Computed values

Formula	Case	Theory	Sc-O distance (bond to the leaving group) [Å]	Magnitude of the imaginary frequency [cm-1]
transition state in the aqueous cleavage of the Sc-O bond of Sc(OH)2(H2O)-OSi(OH)3 (a cluster model of a silicate of Sc) by OH⁻	3 further explicit waters, etchant at 1 mol/L, hydrolysis; at this point: Sc-O breaks	B3LYP-D4/C-PCM	3.005	79